First-principles data

an O vacancy with added N near the interface of amorphous SiO2 on amorphous InGaZnO4 (model 2), 1.3 Å into the amorphous InGaZnO4 from interface 2
functional: HISS
remark: one site in one model; includes a wider rearrangement of the stack; not checked against measurements
energy released on binding a free N atom, with the Fermi level at the conduction-band minimum of amorphous InGaZnO4: 4.79 eV

an O vacancy with added N near the interface of amorphous Al2O3 on amorphous InGaZnO4, 2.5 Å into the amorphous InGaZnO4 from interface 2
functional: DFT-r2SCAN
remark: one site in one model; a nearby site is lower; a lower state of another sort isn't counted; a lower structure may be missing; includes a wider rearrangement of the stack; not checked against measurements
detachment energy of nitrogen as a free atom, with the charge state staying at +2: 3.99 eV
energy released on binding a free N atom, with the Fermi level at mid-gap of amorphous InGaZnO4: 3.99 eV

an O vacancy with added N near the interface of amorphous HfO2 on amorphous InGaZn4O7, 6.7 Å into the amorphous InGaZn4O7 from interface 1
functional: HISS
remark: one site in one model; a lower structure may be missing; not checked against measurements
energy released on binding a free N atom, with the Fermi level at the conduction-band minimum of amorphous InGaZn4O7: 4.99 eV

near-interfacial (V_O + N) defect in the a-Al2O3/bixbyite In2O3(001) heterostructure, 0.1 Å into the amorphous Al2O3 from interface 1
functional: HISS
remark: one site in one model; a nearby site is lower; a lower state of another sort isn't counted; a lower structure may be missing; includes a wider rearrangement of the stack; not checked against measurements
detachment energy of nitrogen as a free atom, with the charge state staying at +2: 3.52 eV
nitrogen binding energy relative to the gas-phase atom (Fermi level at the valence-band maximum of In2O3 in the bixbyite structure, positive if favourable): 5.58 eV
N binding energy relative to the gas-phase atom (positive when bound, EF midway between the VBM and CBM of bixbyite In2O3): 3.81 eV

oxygen vacancy with incorporated nitrogen near the interface between amorphous Al2O3 and the amorphous InGaZn4O7 beneath it, 0.4 Å into the amorphous Al2O3 from interface 2
functional: HISS
remark: one site in one model; a nearby site is lower; a lower state of another sort isn't counted; includes a wider rearrangement of the stack; an unsure charge correction; a lower structure may be missing; not checked against measurements
E_bind of N (isolated-atom reference, positive = stable against loss of the atom), EF at the amorphous InGaZn4O7 VBM: -0.16 eV
energy released on binding a free N atom, with the Fermi level at mid-gap of amorphous InGaZn4O7: 1.54 eV
energy released on binding a free N atom, with the Fermi level at the conduction-band minimum of amorphous InGaZn4O7: 5.94 eV

oxygen vacancy with incorporated nitrogen near the interface between amorphous Al2O3 and the amorphous InGa3Zn2O8 beneath it, 0.8 Å into the amorphous InGa3Zn2O8 from interface 2
functional: DFT-HSE06
remark: one site in one model; a lower structure may be missing; a lower electronic state wasn't relaxed; includes a wider rearrangement of the stack; not checked against measurements
energy released on binding a free N atom, with the Fermi level at mid-gap of amorphous InGa3Zn2O8: 1.43 eV

O vacancy with added N near the interface of orthorhombic Hf0.5Zr0.5O2(100) on amorphous SiO2, 0.7 Å into the orthorhombic Hf0.5Zr0.5O2 from interface 1
functional: HISS
remark: one site in one model; includes a wider rearrangement of the stack; not checked against measurements
detachment energy of nitrogen as a free atom, with the charge state staying at +2: 1.81 eV
detachment energy of nitrogen as a free atom, with the charge state staying at +1: 3.85 eV
binding energy (positive if bound) relative to a free N atom (Fermi level at mid-gap of orthorhombic Hf0.5Zr0.5O2): 2.03 eV

oxygen vacancy with incorporated nitrogen near the interface between amorphous HfO2 and the amorphous InGa3Zn2O8 beneath it, 2.5 Å into the amorphous InGa3Zn2O8 from interface 1
functional: DFT-r2SCAN
remark: one site in one model; includes a wider rearrangement of the stack; not checked against measurements
detachment energy of nitrogen as a free atom, with the charge state staying at +1: 3.60 eV
detachment energy of nitrogen as a free atom, with the charge state staying at 0: 3.83 eV

oxygen vacancy with incorporated nitrogen near the interface between amorphous HfO2 and the amorphous In3GaZn2O8 beneath it, 6.4 Å into the amorphous In3GaZn2O8 from interface 1
functional: DFT-r2SCAN
remark: one site in one model; not checked against measurements
detachment energy of nitrogen as a free atom, with the charge state staying at 0: 3.59 eV